{"compound": "SiHCl₂ adsorbed on the Si-terminated (101̄2) face of NbSi₂ after preadsorption of 3.9 N(CH₃)₂ species per nm²", "system": "1.53 nm² cell", "method": "rev-vdW-DF2", "remark": "the surface itself rearranges; the layer rearranges into a higher form than its reference, and a lower one may exist", "shortest Si-Nb distance (adsorbate Si, surface Nb) [Å]": 2.63, "shortest adsorbate-surface Si-Si bond length [Å]": 2.91, "d_max(Cl-Si) within the adsorbate [Å]": 2.17, "d(Si–H) in the adsorbate [Å]": 1.50}